Within r2SCAN+rVV10, dual cation-doped m-Hf0.5Zr0.5O2 (P21/c) with Al on 6.25% and Ce on 3.12% of cation sites and charge-compensating vacancies on 1.56% of O sites (zero external stress, random alloy modelled by one Zr15Hf14Al2CeO63 SQS) is found to have a mean Born dynamical charge of Al of 3.39 e, a mean Born dynamical charge of Hf of 5.15 e, a mean Born dynamical charge of Zr of 5.23 e, a mean Born dynamical charge of Ce of 5.48 e and a mean Born dynamical charge of O of -2.58 e. wurtzite AlN with Zn on 6.25% of the cation sites and Mo on 2.08% of the cation sites (stress-free, one quasi-random Al44Zn3MoN48 cell) was studied in r2SCAN+rVV10, where its average Born dynamical charge of Al transverse to the c axis equals 2.57 e, its average Born effective charge of Al, ∥ c equals 2.73 e, its average Born dynamical charge of Zn transverse to the c axis equals 1.76 e, its average Born effective charge of Zn, ∥ c equals 1.88 e, its average Born dynamical charge of Mo transverse to the c axis equals 3.33 e and its average Born effective charge of Mo, ∥ c equals 4.60 e. Within r2SCAN+rVV10, tetragonal (P42/nmc) ZrO2 with Al on 6.25% of the cation sites, Ge on 3.12% of the cation sites and compensating vacancies on 1.56% of the O sites (stress-free, one quasi-random Zr29Al2GeO63 cell) (remark: the tetragonal cell is distorted, and is tetragonal only on average) is found to have a mean Born dynamical charge of Al of 3.12 e, a mean Born dynamical charge of Zr of 5.36 e, a mean Born dynamical charge of Ge of 3.96 e and a mean Born dynamical charge of O of -2.63 e. wurtzite AlN doped with 8.33% Y on the cation sites ((0001)-oriented film at +2% biaxial strain, single Al44Y4N48 special quasirandom structure) was studied in r2SCAN+rVV10, where its average Born dynamical charge of Al transverse to the c axis equals 2.56 e, its average Born effective charge of Al, ∥ c equals 2.73 e, its average Born dynamical charge of Y transverse to the c axis equals 3.16 e, its average Born effective charge of Y, ∥ c equals 3.42 e, its average Born dynamical charge of N transverse to the c axis equals -2.61 e and its average Born effective charge of N, ∥ c equals -2.79 e. Within r2SCAN+rVV10, wurtzite Al0.75Sc0.25N with Ge on 12.5% of the cation sites and compensating vacancies on 4.17% of the cation sites (stress-free, one quasi-random Al28Sc12Ge6N48 cell) is found to have an average Born dynamical charge of Al transverse to the c axis of 2.64 e, an average Born effective charge of Al, ∥ c of 2.71 e, an average Born dynamical charge of Ge transverse to the c axis of 3.16 e, an average Born effective charge of Ge, ∥ c of 3.34 e, an average Born dynamical charge of Sc transverse to the c axis of 3.01 e and an average Born effective charge of Sc, ∥ c of 3.35 e. AlN in the wurtzite structure ((0001) epitaxial film, in-plane biaxial strain -1%) was studied in r2SCAN+rVV10, where its average Born dynamical charge of Al transverse to the c axis equals 2.53 e, its average Born effective charge of Al, ∥ c equals 2.67 e, its average Born dynamical charge of N transverse to the c axis equals -2.53 e and its average Born effective charge of N, ∥ c equals -2.67 e. Within r2SCAN+rVV10, wurtzite Al0.67Sc0.33N doped with 16.7% B on the cation sites ((0001)-oriented film at +1% biaxial strain, single Al24Sc16B8N48 special quasirandom structure) is found to have an average Born dynamical charge of Al transverse to the c axis of 2.65 e, an average Born effective charge of Al, ∥ c of 2.79 e, an average Born dynamical charge of Sc transverse to the c axis of 3.18 e, an average Born effective charge of Sc, ∥ c of 3.44 e, an average Born dynamical charge of B transverse to the c axis of 2.46 e and an average Born effective charge of B, ∥ c of 2.30 e. Within r2SCAN+rVV10, wurtzite Al0.75Sc0.25N with La on 8.33% of the cation sites ((0001) film at +1% biaxial strain, one quasi-random Al32Sc12La4N48 cell) is found to have an average Born dynamical charge of Al transverse to the c axis of 2.64 e, an average Born effective charge of Al, ∥ c of 2.76 e, an average Born dynamical charge of La transverse to the c axis of 3.80 e, an average Born effective charge of La, ∥ c of 3.81 e, an average Born dynamical charge of Sc transverse to the c axis of 3.05 e and an average Born effective charge of Sc, ∥ c of 3.36 e. Within r2SCAN+rVV10, wurtzite AlN with Li on 8.33% of the cation sites and Si on 16.7% of the cation sites (stress-free, one quasi-random Al36Si8Li4N48 cell) is found to have an average Born dynamical charge of Al transverse to the c axis of 2.56 e, an average Born effective charge of Al, ∥ c of 2.71 e, an average Born dynamical charge of Si transverse to the c axis of 3.12 e, an average Born effective charge of Si, ∥ c of 3.15 e, an average Born dynamical charge of Li transverse to the c axis of 0.87 e and an average Born effective charge of Li, ∥ c of 0.96 e. wurtzite AlN doped with 41.7% In on the cation sites (zero external stress, random alloy modelled by one Al28In20N48 SQS) was studied in r2SCAN+rVV10, where its average Born dynamical charge of Al transverse to the c axis equals 2.58 e, its average Born effective charge of Al, ∥ c equals 2.73 e, its average Born dynamical charge of In transverse to the c axis equals 2.73 e, its average Born effective charge of In, ∥ c equals 2.89 e, its average Born dynamical charge of N transverse to the c axis equals -2.64 e and its average Born effective charge of N, ∥ c equals -2.79 e. wurtzite AlN with B on 4.17% of the cation sites and Lu on 4.17% of the cation sites (stress-free, one quasi-random Al44B2Lu2N48 cell) was studied in r2SCAN+rVV10, where its average Born dynamical charge of Al transverse to the c axis equals 2.55 e, its average Born effective charge of Al, ∥ c equals 2.70 e, its average Born dynamical charge of B transverse to the c axis equals 2.45 e, its average Born effective charge of B, ∥ c equals 2.30 e, its average Born dynamical charge of Lu transverse to the c axis equals 2.80 e and its average Born effective charge of Lu, ∥ c equals 2.98 e. Within r2SCAN+rVV10, wurtzite AlN with Nd on 8.33% of the cation sites (stress-free, one quasi-random Al44Nd4N48 cell) is found to have an average Born dynamical charge of Al transverse to the c axis of 2.57 e, an average Born effective charge of Al, ∥ c of 2.72 e, an average Born dynamical charge of Nd transverse to the c axis of 3.43 e, an average Born effective charge of Nd, ∥ c of 3.53 e, an average Born dynamical charge of N transverse to the c axis of -2.64 e and an average Born effective charge of N, ∥ c of -2.78 e. Within r2SCAN+rVV10, tetragonal (P42/nmc) Hf0.5Zr0.5O2 with Al on 12.5% of the cation sites, Ge on 6.25% of the cation sites and compensating vacancies on 3.12% of the O sites (stress-free, one quasi-random Hf13Zr13Al4Ge2O62 cell) (remark: the tetragonal cell is distorted, and is tetragonal only on average) is found to have a mean Born dynamical charge of Al of 3.14 e, a mean Born dynamical charge of Hf of 5.12 e, a mean Born dynamical charge of Zr of 5.26 e, a mean Born dynamical charge of Ge of 4.00 e and a mean Born dynamical charge of O of -2.51 e. polar orthorhombic (Pca21) HfO2 with Al on 12.5% of the cation sites and compensating vacancies on 3.12% of the O sites, with the dopants filling adjacent cation planes in turn, normal to the polar phase's a axis (stress-free, Hf28Al4O62 cell) was studied in r2SCAN+rVV10, where its mean Born dynamical charge of Al equals 3.24 e, its mean Born dynamical charge of Hf equals 5.10 e and its mean Born dynamical charge of O equals -2.51 e. AlN (wurtzite), Zn content 8.33% and Ti content 8.33% of cation sites (zero external stress, random alloy modelled by one Al40Zn4Ti4N48 SQS) was studied in r2SCAN+rVV10, where its average Born dynamical charge of Al transverse to the c axis equals 2.60 e, its average Born effective charge of Al, ∥ c equals 2.75 e, its average Born dynamical charge of Zn transverse to the c axis equals 1.77 e, its average Born effective charge of Zn, ∥ c equals 2.06 e, its average Born dynamical charge of Ti transverse to the c axis equals 3.39 e and its average Born effective charge of Ti, ∥ c equals 4.08 e. Within r2SCAN+rVV10, wurtzite AlN with Ca on 16.7% of the cation sites and Ti on 16.7% of the cation sites ((0001) film at +1% biaxial strain, one quasi-random Al32Ca8Ti8N48 cell) is found to have an average Born dynamical charge of Al transverse to the c axis of 2.67 e, an average Born effective charge of Al, ∥ c of 2.79 e, an average Born dynamical charge of Ca transverse to the c axis of 2.19 e, an average Born effective charge of Ca, ∥ c of 2.29 e, an average Born dynamical charge of Ti transverse to the c axis of 3.38 e and an average Born effective charge of Ti, ∥ c of 3.61 e. Within r2SCAN+rVV10, wurtzite-type Al0.75Sc0.25N containing Si at 12.5% of cation sites and charge-balancing cation vacancies at 4.17% of cation sites (zero external stress, random alloy modelled by one Al28Sc12Si6N48 SQS) is found to have an average Born dynamical charge of Al transverse to the c axis of 2.65 e, an average Born effective charge of Al, ∥ c of 2.73 e, an average Born dynamical charge of Si transverse to the c axis of 3.22 e, an average Born effective charge of Si, ∥ c of 3.31 e, an average Born dynamical charge of Sc transverse to the c axis of 3.03 e and an average Born effective charge of Sc, ∥ c of 3.34 e. Within r2SCAN+rVV10, monoclinic (P21/c) ZrO2 with Al on 12.5% of the cation sites and compensating vacancies on 3.12% of the O sites, with the dopants filling adjacent cation planes in turn, normal to the polar phase's a axis (Zr28Al4O62 cell at its equilibrium lattice parameters) is found to have a mean Born dynamical charge of Al of 3.34 e, a mean Born dynamical charge of Zr of 5.19 e and a mean Born dynamical charge of O of -2.56 e. Within r2SCAN+rVV10, wurtzite AlN doped with 25% La on the cation sites (zero external stress, random alloy modelled by one Al36La12N48 SQS) is found to have an average Born dynamical charge of Al transverse to the c axis of 2.63 e, an average Born effective charge of Al, ∥ c of 2.72 e, an average Born dynamical charge of La transverse to the c axis of 3.81 e, an average Born effective charge of La, ∥ c of 3.97 e, an average Born dynamical charge of N transverse to the c axis of -2.93 e and an average Born effective charge of N, ∥ c of -3.03 e. wurtzite Al0.83Sc0.17N doped with 16.7% In on the cation sites (zero external stress, random alloy modelled by one Al32Sc8In8N48 SQS) was studied in r2SCAN+rVV10, where its average Born dynamical charge of Al transverse to the c axis equals 2.61 e, its average Born effective charge of Al, ∥ c equals 2.70 e, its average Born dynamical charge of In transverse to the c axis equals 2.67 e, its average Born effective charge of In, ∥ c equals 2.87 e, its average Born dynamical charge of Sc transverse to the c axis equals 3.01 e and its average Born effective charge of Sc, ∥ c equals 3.28 e. wurtzite AlN doped with 16.7% Sc on the cation sites ((0001)-oriented film at -2% biaxial strain, single Al40Sc8N48 special quasirandom structure) was studied in r2SCAN+rVV10, where its average Born dynamical charge of Al transverse to the c axis equals 2.57 e, its average Born effective charge of Al, ∥ c equals 2.69 e, its average Born dynamical charge of Sc transverse to the c axis equals 3.00 e, its average Born effective charge of Sc, ∥ c equals 3.17 e, its average Born dynamical charge of N transverse to the c axis equals -2.64 e and its average Born effective charge of N, ∥ c equals -2.77 e. Al-doped m-HfO2 (P21/c), 6.25 cat% Al, with 1.56% compensating O vacancies (-3% biaxial strain relative to the polar phase's (001) plane, lowest-energy orientation for this phase, one Hf30Al2O63 SQS cell) was studied in r2SCAN+rVV10, where its mean Born dynamical charge of Al equals 3.33 e, its mean Born dynamical charge of Hf equals 5.10 e and its mean Born dynamical charge of O equals -2.53 e. Al0.67Sc0.33N (wurtzite), Mg content 8.33% and Ti content 8.33% of cation sites (zero external stress, random alloy modelled by one Al24Sc16Ti4Mg4N48 SQS) was studied in r2SCAN+rVV10, where its average Born dynamical charge of Al transverse to the c axis equals 2.70 e, its average Born effective charge of Al, ∥ c equals 2.80 e, its average Born dynamical charge of Sc transverse to the c axis equals 3.02 e, its average Born effective charge of Sc, ∥ c equals 3.33 e, its average Born dynamical charge of Ti transverse to the c axis equals 3.56 e and its average Born effective charge of Ti, ∥ c equals 4.03 e. Within r2SCAN+rVV10, wurtzite Al0.75Sc0.25N with Mg on 8.33% of the cation sites and Si on 8.33% of the cation sites (stress-free, one quasi-random Al28Sc12Si4Mg4N48 cell) is found to have an average Born dynamical charge of Al transverse to the c axis of 2.61 e, an average Born effective charge of Al, ∥ c of 2.74 e, an average Born dynamical charge of Si transverse to the c axis of 3.22 e, an average Born effective charge of Si, ∥ c of 3.26 e, an average Born dynamical charge of Sc transverse to the c axis of 2.99 e and an average Born effective charge of Sc, ∥ c of 3.29 e.